{"compound": "GaAs (gallium monoarsenide)", "system": "(V_{As}–Zn_{Ga}) defect complex, charge +1, spin 1/2, about Cs symmetry, nucleus: As with 4 Ga at 2.45 to 2.47 Å, 2.45 Å from the atom with the most spin", "method": "HSE06", "remark": "this charge is never the stable one; the isotropic part lacks core polarization; in a test radical the isotropic part was over 25% off the all-electron value", "⁷⁵As principal hyperfine coupling constant of smallest magnitude [MHz]": 24.1, "⁷⁵As principal hyperfine coupling constant of intermediate magnitude [MHz]": 27.8, "largest-magnitude principal value of the ⁷⁵As hyperfine tensor [MHz]": 70.4}